Simulation summary

Within HSE06, GaAlBN3 in Imm2 is found to have a lowest optical phonon at the zone centre (negative if imaginary) of 213.0 cm⁻¹. Sc6Cu4AlIn in I4/mmm was studied in r2SCAN, where its lowest optical phonon at the zone centre (negative if imaginary) equals 28.29 cm⁻¹.